DFT results

vdW-DF-cx run on Ag₄Cd₂Ge₂SeSTe₆ (No. 6) (remark: doubtful: it includes the strain energy of another functional's geometry) finished: excess enthalpy over a mechanical mixture of Ama2 Ag₂CdGeSeTe₃ and Ama2 Ag₂CdGeSTe₃ = -0.893 meV atom⁻¹